First-principles data

loss of one Cl atom from adsorbed BHCl2 to the Rh(100) surface, leaving BHCl* and Cl* / harmonic transition-state theory on RPBE//rev-vdW-DF2 (remark: further bonds break past the saddle) / base-10 logarithm of the forward reaction rate constant in s⁻¹ at 200 °C 12.7 / base-10 logarithm of the forward reaction rate constant in s⁻¹ at 300 °C 12.7 / base-10 logarithm of the forward reaction rate constant in s⁻¹ at 400 °C 12.7 / log10 kb (s⁻¹ per site, unit coverages) at 300 °C 10.3 / log₁₀ of the surface reaction probability per collision from the gas phase at 300 °C 0.0
CH3C(ads) → CH2C(ads) + H(ads) on RuAl(110) with mixed Al/Ru termination / harmonic transition-state theory on r2SCAN+rVV10//rev-vdW-DF2 (remark: the same calculation in rev-vdW-DF2 missed its lab check on barriers; the slab's lower magnetic state isn't used) / base-10 logarithm of the forward reaction rate constant in s⁻¹ at 200 °C 6.9 / base-10 logarithm of the forward reaction rate constant in s⁻¹ at 300 °C 7.9 / base-10 logarithm of the forward reaction rate constant in s⁻¹ at 400 °C 8.6 / log10 kb (s⁻¹ per site, unit coverages) at 300 °C 7.9
reaction Ni(CO)* → Ni* + CO* on Si-terminated NiSi2(111) precovered with 15.6 Ni per nm², in-plane cell area 1.15 nm² / harmonic transition-state theory on optB88-vdW//rev-vdW-DF2 (remark: the same calculation in rev-vdW-DF2 missed its lab check on clean surfaces' barriers) / base-10 logarithm of the forward reaction rate constant in s⁻¹ at 200 °C 2.2 / base-10 logarithm of the forward reaction rate constant in s⁻¹ at 300 °C 3.9 / base-10 logarithm of the forward reaction rate constant in s⁻¹ at 400 °C 5.1 / log10 kb (s⁻¹ per site, unit coverages) at 300 °C 6.5
surface reaction Ta(HI)NI3* → TaNI3* + HI* on the N termination of ε-phase TaN(10-11) / harmonic transition-state theory on r2SCAN+rVV10//rev-vdW-DF2 (remark: the same calculation in rev-vdW-DF2 missed its lab check on barriers; only an estimate, as no saddle converged) / base-10 logarithm of the forward reaction rate constant in s⁻¹ at 200 °C 6.0 / base-10 logarithm of the forward reaction rate constant in s⁻¹ at 300 °C 7.2 / base-10 logarithm of the forward reaction rate constant in s⁻¹ at 400 °C 8.1 / log10 kb (s⁻¹ per site, unit coverages) at 300 °C -2.3
loss of one Br atom from adsorbed SiBr3N(CH3)2 to the surface, forming SiBr2N(CH3)2* and Br*, on Si-terminated Mo5Si3(110) / harmonic transition-state theory on r2SCAN+rVV10//rev-vdW-DF2 (remark: the same calculation in rev-vdW-DF2 missed its lab check on barriers) / base-10 logarithm of the forward reaction rate constant in s⁻¹ at 200 °C 8.0 / base-10 logarithm of the forward reaction rate constant in s⁻¹ at 300 °C 8.7 / base-10 logarithm of the forward reaction rate constant in s⁻¹ at 400 °C 9.2 / log10 kb (s⁻¹ per site, unit coverages) at 300 °C -6.3 / log₁₀ of the surface reaction probability per collision from the gas phase at 300 °C -3.7
the reaction PtO(Cp)* → Pt(Cp)* + O* on Pt(111) / harmonic transition-state theory on r2SCAN+rVV10//rev-vdW-DF2 (remark: the same calculation in rev-vdW-DF2 missed its lab check on barriers; an adsorbate's ring lies on the surface, and has nearly left its metal) / base-10 logarithm of the forward reaction rate constant in s⁻¹ at 200 °C 9.2 / base-10 logarithm of the forward reaction rate constant in s⁻¹ at 300 °C 9.9 / base-10 logarithm of the forward reaction rate constant in s⁻¹ at 400 °C 10.5
reaction (MeCp)* → cyclo[C(CH2)CHCHCHCH]* + H* on Si-terminated ZrSi2(021) (axes c < a < b) / harmonic transition-state theory on rev-vdW-DF2 (remark: this method missed its lab check on barriers) / base-10 logarithm of the forward reaction rate constant in s⁻¹ at 200 °C 2.6 / base-10 logarithm of the forward reaction rate constant in s⁻¹ at 300 °C 4.3 / base-10 logarithm of the forward reaction rate constant in s⁻¹ at 400 °C 5.4 / log10 kb (s⁻¹ per site, unit coverages) at 300 °C 0.0
the reaction Hf(NH3)CpCl* → Hf(NH2)CpCl* + H* on Hf/N-terminated HfN(100) / harmonic transition-state theory on r2SCAN+rVV10//rev-vdW-DF2 (remark: the same calculation in rev-vdW-DF2 missed its lab check on barriers; the barrier may be too low, as DFT didn't follow the whole path) / base-10 logarithm of the forward reaction rate constant in s⁻¹ at 200 °C 8.1 / base-10 logarithm of the forward reaction rate constant in s⁻¹ at 300 °C 9.0 / base-10 logarithm of the forward reaction rate constant in s⁻¹ at 400 °C 9.6 / log10 kb (s⁻¹ per site, unit coverages) at 300 °C -9.6
decomposition of RhCl(CO)2* to RhCl(CO)* + CO* on C2H5-covered Al/Rh-terminated RhAl(110) at 4.0 C2H5/nm², in-plane cell area 1.01 nm² / harmonic transition-state theory on RPBE//rev-vdW-DF2 (remark: may be too fast, as any rise to the separated fragments isn't counted) / base-10 logarithm of the forward reaction rate constant in s⁻¹ at 200 °C 11.1 / base-10 logarithm of the forward reaction rate constant in s⁻¹ at 300 °C 11.4 / base-10 logarithm of the forward reaction rate constant in s⁻¹ at 400 °C 11.6 / log10(reaction probability per collision from the gas) at 300 °C, site blocking by the layer ignored -0.2
the reaction CH2C* → CHC* + H* on Al-terminated Al3Ti(110) precovered with 10.7 C per nm², 1.4 nm² cell / harmonic transition-state theory on r2SCAN+rVV10//rev-vdW-DF2 (remark: the same calculation in rev-vdW-DF2 missed its lab check on clean surfaces' barriers; the surface itself rearranges; the layer rearranges into a lower form than its reference; the layer has a lower arrangement that the search missed; counts from the reactant's rearranged layer; may include a further rebuilding of the surface) / base-10 logarithm of the forward reaction rate constant in s⁻¹ at 200 °C 6.9 / base-10 logarithm of the forward reaction rate constant in s⁻¹ at 300 °C 8.0 / base-10 logarithm of the forward reaction rate constant in s⁻¹ at 400 °C 8.7
Al(C2H5)I* → Al(C2H5)* + I* step on the (001) face of Al/Cu-terminated η2-CuAl, indexed with b < c < a / harmonic transition-state theory on optB88-vdW//rev-vdW-DF2 (remark: the same calculation in rev-vdW-DF2 missed its lab check on barriers; the saddle has no imaginary mode on a rigid slab) / base-10 logarithm of the forward reaction rate constant in s⁻¹ at 200 °C 9.8 / base-10 logarithm of the forward reaction rate constant in s⁻¹ at 300 °C 10.2 / base-10 logarithm of the forward reaction rate constant in s⁻¹ at 400 °C 10.5 / log10 kb (s⁻¹ per site, unit coverages) at 300 °C 9.3
the reaction Ru(acac)2(CO)2* + O* → Ru(CH3C(O)CHC(CH2)O)(acac)(CO)2* + OH* on Ru(10-11), acac: acetylacetonate / harmonic transition-state theory on RPBE//rev-vdW-DF2 / log10 of the forward rate constant in site⁻¹ s⁻¹ at 200 °C and unit coverages 1.3 / log10 of the forward rate constant in site⁻¹ s⁻¹ at 300 °C and unit coverages 3.3 / log10 of the forward rate constant in site⁻¹ s⁻¹ at 400 °C and unit coverages 4.8 / log10 kb (s⁻¹ per site, unit coverages) at 300 °C -4.4
AlCl2–Cl bond-breaking step AlCl3* → AlCl2* + Cl* on Al-terminated Al3Ta(110) with 8.6 CH3 nm⁻² preadsorbed, in-plane cell area 1.4 nm² / harmonic transition-state theory on r2SCAN+rVV10//rev-vdW-DF2 (remark: the same calculation in rev-vdW-DF2 missed its lab check on clean surfaces' barriers; an adsorbed state may be short-lived; the layer has a lower arrangement that the search missed; no saddle was found on the path; may be too fast, as any rise to the separated fragments isn't counted) / base-10 logarithm of the forward reaction rate constant in s⁻¹ at 200 °C -5.1 / base-10 logarithm of the forward reaction rate constant in s⁻¹ at 300 °C -2.1 / base-10 logarithm of the forward reaction rate constant in s⁻¹ at 400 °C 0.0
reaction Ir(EtCp)(chd)* → Ir(EtCp)* + chd* on Ir(111) precovered with 5.0 O per nm², 1.61 nm² cell, chd: 1,3-cyclohexadiene / harmonic transition-state theory on optB88-vdW//rev-vdW-DF2 (remark: the same calculation in rev-vdW-DF2 missed its lab check on clean surfaces' barriers; an adsorbed state may be short-lived; the path may rise further; only an estimate, as no saddle converged; may be too fast, as any rise to the separated fragments isn't counted) / base-10 logarithm of the forward reaction rate constant in s⁻¹ at 200 °C 11.3 / base-10 logarithm of the forward reaction rate constant in s⁻¹ at 300 °C 11.3 / base-10 logarithm of the forward reaction rate constant in s⁻¹ at 400 °C 11.3
reaction AlH2(Me-amd)* → AlH(Me-amd)* + H* on Al-terminated Ni2Al3(10-11), Me-amd: N,N'-dimethylacetamidinate / harmonic transition-state theory on optB88-vdW//rev-vdW-DF2 (remark: the same calculation in rev-vdW-DF2 missed its lab check on barriers) / base-10 logarithm of the forward reaction rate constant in s⁻¹ at 200 °C 6.6 / base-10 logarithm of the forward reaction rate constant in s⁻¹ at 300 °C 7.8 / base-10 logarithm of the forward reaction rate constant in s⁻¹ at 400 °C 8.7 / log10 kb (s⁻¹ per site, unit coverages) at 300 °C 6.9 / log₁₀ of the surface reaction probability per collision from the gas phase at 300 °C 0.0
reaction Ti(cyclo[CCHCHCHCHCH])(C6H6)* → Ti(C6H6)* + cyclo[CCHCHCHCHCH]* on Si/Ti-terminated C54-TiSi2(131) (axes a < b < c) / harmonic transition-state theory on r2SCAN+rVV10//rev-vdW-DF2 (remark: the same calculation in rev-vdW-DF2 missed its lab check on barriers) / base-10 logarithm of the forward reaction rate constant in s⁻¹ at 200 °C 4.0 / base-10 logarithm of the forward reaction rate constant in s⁻¹ at 300 °C 5.5 / base-10 logarithm of the forward reaction rate constant in s⁻¹ at 400 °C 6.6 / log10 kb (s⁻¹ per site, unit coverages) at 300 °C 3.7
surface reaction HfBr4* + SiCl3* → HfBr3* + SiBrCl3* on the Si-terminated HfSi(210) surface (axes b < c < a) / harmonic transition-state theory on r2SCAN+rVV10//rev-vdW-DF2 (remark: the same calculation in rev-vdW-DF2 missed its lab check on barriers; only an estimate, as no saddle converged) / log10 of the forward rate constant in site⁻¹ s⁻¹ at 200 °C and unit coverages -8.9 / log10 of the forward rate constant in site⁻¹ s⁻¹ at 300 °C and unit coverages -4.9 / log10 of the forward rate constant in site⁻¹ s⁻¹ at 400 °C and unit coverages -2.0 / log10 kb (s⁻¹ per site, unit coverages) at 300 °C 13.1
reaction NiCp(NO)* → Ni(Cp)* + NO* on Ni/Si-terminated NiSi(111) precovered with 5.2 CH3 per nm², in-plane cell area 1.16 nm² / harmonic transition-state theory on optB88-vdW//rev-vdW-DF2 (remark: the same calculation in rev-vdW-DF2 missed its lab check on clean surfaces' barriers; the layer rearranges into a higher form than its reference, and a lower one may exist; an adsorbed state may be short-lived; may be too fast, as any rise to the separated fragments isn't counted) / base-10 logarithm of the forward reaction rate constant in s⁻¹ at 200 °C 9.0 / base-10 logarithm of the forward reaction rate constant in s⁻¹ at 300 °C 9.6 / base-10 logarithm of the forward reaction rate constant in s⁻¹ at 400 °C 10.0
Si3H8* → SiH3SiH2* + SiH3* on Si-terminated NbSi2(10-12) with 3.9 N(CH3)2 nm⁻² preadsorbed, in-plane cell area 1.53 nm² / harmonic transition-state theory on RPBE//rev-vdW-DF2 (remark: an adsorbed state may be short-lived; it may split as it lands; the surface itself rearranges; the layer rearranges into a higher form than its reference, and a lower one may exist; only an estimate, as no saddle converged; the reactant is unbound in this method, so this means little) / base-10 logarithm of the forward reaction rate constant in s⁻¹ at 200 °C -11.2 / base-10 logarithm of the forward reaction rate constant in s⁻¹ at 300 °C -7.8 / base-10 logarithm of the forward reaction rate constant in s⁻¹ at 400 °C -5.4
the reaction Ni(CH2CHCH2)2* → Ni(CH2CHCH2)(CH2CHCH)* + H* on Ni-terminated δ-Ni2Si(100) (axes b < a < c) precovered with 2.9 CH2CHCH2 per nm², 1.05 nm² cell / harmonic transition-state theory on optB88-vdW//rev-vdW-DF2 (remark: the same calculation in rev-vdW-DF2 missed its lab check on clean surfaces' barriers; the layer rearranges into a higher form than its reference, and a lower one may exist; may be too fast, as any rise to the separated fragments isn't counted) / base-10 logarithm of the forward reaction rate constant in s⁻¹ at 200 °C 2.7 / base-10 logarithm of the forward reaction rate constant in s⁻¹ at 300 °C 4.3 / base-10 logarithm of the forward reaction rate constant in s⁻¹ at 400 °C 5.4 / log10(reaction probability per collision from the gas) at 300 °C, site blocking by the layer ignored -5.9
reaction Ru(chd)(CO)3* → Ru(chd)(CO)2* + CO* on Ru/Si-terminated CsCl-type RuSi(110), chd: 1,3-cyclohexadiene / harmonic transition-state theory on RPBE//rev-vdW-DF2 (remark: the reactant is unbound in this method, so this means little) / base-10 logarithm of the forward reaction rate constant in s⁻¹ at 200 °C 8.9 / base-10 logarithm of the forward reaction rate constant in s⁻¹ at 300 °C 9.6 / base-10 logarithm of the forward reaction rate constant in s⁻¹ at 400 °C 10.1
dissociation of adsorbed SiBrI to adsorbed SiI and Br on Sc/Si-terminated ScSi(010) (unit cell with c < a < b) / harmonic transition-state theory on r2SCAN+rVV10//rev-vdW-DF2 (remark: the same calculation in rev-vdW-DF2 missed its lab check on barriers; no saddle was found on the path; further bonds break past the saddle) / base-10 logarithm of the forward reaction rate constant in s⁻¹ at 200 °C 11.1 / base-10 logarithm of the forward reaction rate constant in s⁻¹ at 300 °C 11.5 / base-10 logarithm of the forward reaction rate constant in s⁻¹ at 400 °C 11.8 / log10 kb (s⁻¹ per site, unit coverages) at 300 °C -4.3
reaction SiH2I2* → SiH2I* + I* on Si-terminated MnP-type RhSi(011) (axes b < a < c) precovered with 4.4 PF3 per nm², in-plane cell area 1.58 nm² / harmonic transition-state theory on r2SCAN+rVV10//rev-vdW-DF2 (remark: the same calculation in rev-vdW-DF2 missed its lab check on clean surfaces' barriers) / base-10 logarithm of the forward reaction rate constant in s⁻¹ at 200 °C 0.3 / base-10 logarithm of the forward reaction rate constant in s⁻¹ at 300 °C 2.3 / base-10 logarithm of the forward reaction rate constant in s⁻¹ at 400 °C 3.8 / log10 kb (s⁻¹ per site, unit coverages) at 300 °C -2.6 / log10(reaction probability per collision from the gas) at 300 °C, site blocking by the layer ignored -11.3
the reaction Cu(hfac)(cod)* + H* → Cu(cod)* + Hhfac* on Al-terminated θ-CuAl2(001) precovered with 13.7 H per nm², 1.83 nm² cell, Hhfac: hexafluoroacetylacetone (enol), cod: 1,5-cyclooctadiene, hfac: hexafluoroacetylacetonate / harmonic transition-state theory on optB88-vdW//rev-vdW-DF2 (remark: the same calculation in rev-vdW-DF2 missed its lab check on clean surfaces' barriers; the surface itself rearranges; the layer rearranges into a higher form than its reference, and a lower one may exist; an adsorbed state may be short-lived; it may split as it lands; may include a further rebuilding of the surface; only an estimate, as no saddle converged; may be too fast, as any rise to the separated fragments isn't counted) / log10 of the forward rate constant in site⁻¹ s⁻¹ at 200 °C and unit coverages -11.4 / log10 of the forward rate constant in site⁻¹ s⁻¹ at 300 °C and unit coverages -7.1 / log10 of the forward rate constant in site⁻¹ s⁻¹ at 400 °C and unit coverages -4.1
surface reaction BH3_ads → BH2_ads + H_ads on Mo(110) with 6.2 × 10¹⁴ cm⁻² of preadsorbed I, in-plane cell area 1.12 nm² / harmonic transition-state theory on rev-vdW-DF2 (remark: this method missed its lab check on clean surfaces' barriers) / base-10 logarithm of the forward reaction rate constant in s⁻¹ at 200 °C 12.4 / base-10 logarithm of the forward reaction rate constant in s⁻¹ at 300 °C 12.6 / base-10 logarithm of the forward reaction rate constant in s⁻¹ at 400 °C 12.6 / log10 kb (s⁻¹ per site, unit coverages) at 300 °C 8.8
dissociation of adsorbed MoOCl4 into MoOCl3* and Cl* on Si-terminated MoSi2(112) (tetragonal phase) bearing 6.5 CH3 per nm², in-plane cell area 1.24 nm² / harmonic transition-state theory on rev-vdW-DF2 (remark: this method missed its lab check on clean surfaces' barriers; the surface itself rearranges; the layer rearranges into a higher form than its reference, and a lower one may exist; an adsorbed state may be short-lived; the layer has a lower arrangement that the search missed; the barrier may be too high, as the path starts above the reactants' lowest state; may include a further rebuilding of the surface; may be too fast, as any rise to the separated fragments isn't counted) / base-10 logarithm of the forward reaction rate constant in s⁻¹ at 200 °C 6.1 / base-10 logarithm of the forward reaction rate constant in s⁻¹ at 300 °C 7.2 / base-10 logarithm of the forward reaction rate constant in s⁻¹ at 400 °C 8.0
reaction NiCp(NO)* → Ni(NO)* + (Cp)* on Al/Ni-terminated NiAl(110) precovered with 6.4 CH3 per nm², in-plane cell area 0.94 nm² / harmonic transition-state theory on RPBE//rev-vdW-DF2 (remark: a lower path may have been missed; only an estimate, as no saddle converged; may be too fast, as any rise to the separated fragments isn't counted; the reactant is unbound in this method, so this means little) / base-10 logarithm of the forward reaction rate constant in s⁻¹ at 200 °C -3.3 / base-10 logarithm of the forward reaction rate constant in s⁻¹ at 300 °C 0.0 / base-10 logarithm of the forward reaction rate constant in s⁻¹ at 400 °C 2.3
CH3C(CH)OH(ads) → CH3C(CH)O(ads) + H(ads) on CoSi2(110) with mixed Co/Si termination / harmonic transition-state theory on optB88-vdW//rev-vdW-DF2 (remark: the same calculation in rev-vdW-DF2 missed its lab check on barriers) / base-10 logarithm of the forward reaction rate constant in s⁻¹ at 200 °C 10.8 / base-10 logarithm of the forward reaction rate constant in s⁻¹ at 300 °C 11.2 / base-10 logarithm of the forward reaction rate constant in s⁻¹ at 400 °C 11.6 / log10 kb (s⁻¹ per site, unit coverages) at 300 °C 5.0
chlorine abstraction by AlH2* from ZrCpCl3*, yielding ZrCpCl2* + AlH2Cl*, on the Al termination of D0_23-ZrAl3(110) / harmonic transition-state theory on rev-vdW-DF2 (remark: this method missed its lab check on barriers; the barrier may be too low, as DFT didn't follow the whole path) / log10 of the forward rate constant in site⁻¹ s⁻¹ at 200 °C and unit coverages 9.1 / log10 of the forward rate constant in site⁻¹ s⁻¹ at 300 °C and unit coverages 9.7 / log10 of the forward rate constant in site⁻¹ s⁻¹ at 400 °C and unit coverages 10.1 / log10 kb (s⁻¹ per site, unit coverages) at 300 °C 4.2
dissociation of adsorbed SiF4 into adsorbed SiF3 and adsorbed F on the Si-terminated (011) surface of IrSi (b < a < c setting) precovered with 15.3 Si per nm², in-plane cell area 1.57 nm² / harmonic transition-state theory on RPBE//rev-vdW-DF2 (remark: the surface itself rearranges; the layer is metastable; DFT didn't follow the whole path; the reactant is unbound in this method, so this means little) / base-10 logarithm of the forward reaction rate constant in s⁻¹ at 200 °C 1.0 / base-10 logarithm of the forward reaction rate constant in s⁻¹ at 300 °C 2.8 / base-10 logarithm of the forward reaction rate constant in s⁻¹ at 400 °C 4.1
reaction Ta(Cp)* → Ta* + (Cp)* on Si-terminated TaSi2(10-12) precovered with 15.7 Si per nm², in-plane cell area 1.53 nm² / harmonic transition-state theory on RPBE//rev-vdW-DF2 (remark: the surface itself rearranges; the layer has a lower arrangement that the search missed; the layer is metastable; DFT didn't follow the whole path) / base-10 logarithm of the forward reaction rate constant in s⁻¹ at 200 °C -23.8 / base-10 logarithm of the forward reaction rate constant in s⁻¹ at 300 °C -17.3 / base-10 logarithm of the forward reaction rate constant in s⁻¹ at 400 °C -12.7
reaction Al(iPr-amd)(CH3)* → Al(iPr-amd)* + CH3* on Co(0001), iPr-amd: N,N'-diisopropylacetamidinate / harmonic transition-state theory on RPBE//rev-vdW-DF2 / base-10 logarithm of the forward reaction rate constant in s⁻¹ at 200 °C -8.2 / base-10 logarithm of the forward reaction rate constant in s⁻¹ at 300 °C -4.6 / base-10 logarithm of the forward reaction rate constant in s⁻¹ at 400 °C -2.1 / log10 kb (s⁻¹ per site, unit coverages) at 300 °C -12.0